{"compound": "In3GaS4", "space_group": "I-42m", "method": "DFT-LDA", "remark": "without LO-TO splitting", "highest optical phonon frequency at Γ [cm^-1]": 358}
{"compound": "rhombohedral LaYAlScO6", "space_group": "R3", "method": "PW91", "remark": "without LO-TO splitting", "highest optical phonon frequency at Γ [cm^-1]": 592}
{"compound": "tetragonal Cd2AgSn2", "space_group": "I41/amd", "method": "SevenNet-0 (machine-learned potential)", "remark": "without LO-TO splitting", "highest optical phonon frequency at Γ [cm^-1]": 121}
{"compound": "tetrataenite (NiFe)", "system": "+1.5% biaxial strain in the (100) plane", "method": "EAM (force field)", "remark": "without LO-TO splitting", "highest optical phonon frequency at Γ [cm^-1]": 280}
{"compound": "monoclinic Y2ScInN4", "space_group": "P2/m", "method": "r2SCAN meta-GGA", "remark": "without LO-TO splitting", "highest optical phonon frequency at Γ [cm^-1]": 585}
{"compound": "hexagonal TaZr3C4", "space_group": "P-6m2", "method": "DFT-LDA", "remark": "without LO-TO splitting", "highest optical phonon frequency at Γ [cm^-1]": 691}
{"compound": "cubic SnSiO4", "space_group": "F-43m", "method": "DFT (PBE)", "remark": "without LO-TO splitting", "highest optical phonon frequency at Γ [cm^-1]": 1061}
{"compound": "Sn2PbSi", "space_group": "R3m", "method": "PET-OMat-S (machine-learned potential)", "remark": "without LO-TO splitting", "highest optical phonon frequency at Γ [cm^-1]": 295}
{"compound": "ZrPtSi", "space_group": "F-43m", "method": "DFT (PBEsol)", "remark": "without LO-TO splitting", "highest optical phonon frequency at Γ [cm^-1]": 266}
{"compound": "Mg2SSe", "space_group": "P3m1", "method": "DFT (PBE)", "remark": "without LO-TO splitting", "highest optical phonon frequency at Γ [cm^-1]": 323}
{"compound": "tetragonal Nd2FeO4", "space_group": "I4/mmm", "method": "SevenNet-0 (machine-learned potential)", "remark": "without LO-TO splitting", "highest optical phonon frequency at Γ [cm^-1]": 475}
{"compound": "cubic diamond (C)", "system": "+3% biaxial strain in the (001) plane, other dimensions held", "method": "GFN1-xTB (tight binding)", "remark": "without LO-TO splitting", "highest optical phonon frequency at Γ [cm^-1]": 1251, "experiment": "unstrained C (diamond, Fd-3m): highest zone-centre phonon = 1332 cm⁻¹ (single crystal, T2g, Raman)"}
{"compound": "MgBi", "space_group": "P-6m2", "system": "+2% biaxial strain in the (0001) plane", "method": "DFT (PBEsol)", "remark": "without LO-TO splitting", "highest optical phonon frequency at Γ [cm^-1]": 205}
{"compound": "HfTi3O8", "space_group": "I-42m", "system": "on the lattice of HfZr3O8", "method": "DFT (PBEsol)", "remark": "without LO-TO splitting", "highest optical phonon frequency at Γ [cm^-1]": 717}
{"compound": "tetragonal Sr2RuHfO6", "space_group": "I4/m", "method": "MACE-MPA-0 (machine-learned potential)", "remark": "without LO-TO splitting", "highest optical phonon frequency at Γ [cm^-1]": 730}
{"compound": "InGaAlSb3", "space_group": "P3m1", "system": "+1.5% biaxial strain in the (0001) plane, other dimensions held", "method": "DFT (PBE)", "remark": "without LO-TO splitting", "highest optical phonon frequency at Γ [cm^-1]": 295}